Computed values

1T-SnS2
functional: optPBE-vdW
atomic volume: 24.2 Å³ per atom

PbSe2 (Pa-3), -1.2% biaxial strain in the (111) plane
functional: SevenNet-0 (machine-learned potential)
strain energy E_s: 0.524 meV per atom
mean in-plane stress σ_∥ (positive = tensile): -0.207 GPa

Ca2Ag3Au (R-3m), at the lattice parameters of Ca2Pd3Au
functional: r2SCAN+rVV10
near-Fermi-level density of states (DOS, window half-width ≈ 0.2 eV): 0.558 states/eV per atom

Ag4Zn2InGa (Cmmm)
functional: PET-MAD-S 1.6 (machine-learned potential)
atomic volume: 17.1 Å³ per atom

ScI3 (R-3), +3% biaxial strain in the (0001) plane, other dimensions held
functional: TASK
calculated bandgap: 2.93 eV

Pb3Zn2Se5 (C2/m)
functional: hybrid DFT (HSE06)
calculated bandgap: 0.62 eV

W3TiC4 (P-6m2)
functional: hybrid DFT (HSE06)
magnetic moment per atom: 0.07 μB/atom

KMgCuSe2 (P2/c)
functional: DD-r2SCANH
calculated bandgap: 4.08 eV

TiIrZn2 (F-43m)
functional: DFT (PBEsol)
near-Fermi-level density of states (DOS, window half-width ≈ 0.2 eV): 0.773 states/eV per atom
average Fermi velocity: 3.185 10⁵ m/s
Hill-averaged shear modulus G_H: 33.29 GPa
Hill Young's modulus E_H: 94.00 GPa
single-crystal elastic constant C11: 184.9 GPa
single-crystal elastic constant C12: 174.1 GPa

InGa2B2Bi5 (R3m)
functional: DFT (r2SCAN)
near-Fermi-level density of states (DOS, window half-width ≈ 0.2 eV): 0.170 states/eV per atom

CsKSe (C2/m), at the lattice parameters of CsTlSe
functional: rMS-RPBEl
calculated bandgap: 1.98 eV

Al4PAs3 (Amm2), at 2 GPa
functional: DFT (r2SCAN)
remark: without LO-TO splitting
maximum zone-center phonon frequency (no LO-TO splitting): 419 cm-1